DFT results

According to r2SCAN, Te at the Cu Σ3 (111)[1-10] symmetric tilt GB (fcc) (0.66 nm² per solute atom) (remark: not checked against measurements) has a free-surface segregation energy from a substitutional site in bulk Cu (negative if bound) (solute left where the cleavage finds it) of -2.68 eV.
At the r2SCAN level, Zr at the coincidence interface of Cu(001) with TiN(001) (one solute atom per 0.83 nm², matched at 13:9 surface cells, rotated by 33.7°, TiN strained by 1.5% and 1.5%) (remark: not checked against measurements; an idealized interface, with no sites tried inside the TiN) shows a free-surface segregation energy from a substitutional site in bulk Cu (negative if bound) (solute on the Cu fracture surface) of -0.51 eV.
According to r2SCAN, interfacial Zn at coincident Cu(111)/Ti(0001) (1 solute per 0.66 nm², 4:3 surface unit cell match, twist angle 30°, Ti strain -0.6% and -0.6%) (remark: not checked against measurements; an idealized interface, with no sites tried inside the Ti; the conductor would break within itself first) has a free-surface segregation energy from a substitutional site in bulk Cu (negative if bound) (solute on the Cu fracture surface) of -0.25 eV.
At the r2SCAN level, Pd segregated to the coincidence interface between Cu(111) and Al-terminated wurtzite AlN(0001) (A = 0.72 nm² per solute, coincidence lattice of 13:9 surface meshes, azimuthal rotation 13.9°, AlN strained by -2.2% and -2.2%) (remark: not checked against measurements; an idealized interface, with no sites tried inside the AlN; the conductor would break within itself first) shows a free-surface segregation energy from a substitutional site in bulk Cu (negative if bound) (solute on the Cu fracture surface) of -0.19 eV.
According to r2SCAN, P at the coincidence interface of Cu(111) with C-terminated 3C-SiC(-1-1-1) (one solute atom per 0.72 nm², matched at 13:9 surface cells, rotated by 13.9°, SiC strained by -1.4% and -1.4%) (remark: not checked against measurements; an idealized interface, with no sites tried inside the SiC) has a free-surface segregation energy from a substitutional site in bulk Cu (negative if bound) (solute on the Cu fracture surface) of -1.01 eV.
At the r2SCAN level, Hf segregant at the N-terminated Cu(111)/WC-type TaN(0001) coincidence interface (A = 0.66 nm² per solute, coincidence lattice of 4:3 surface meshes, azimuthal rotation 30°, TaN strained by -0.6% and -0.6%) (remark: not checked against measurements; an idealized interface, with no sites tried inside the TaN; may depend strongly on the coverage; the two sides sheared, so it depends on the coverage; the fracture surfaces are metastable) shows a free-surface segregation energy from a substitutional site in bulk Cu (negative if bound) (solute on the Cu fracture surface) of -0.10 eV.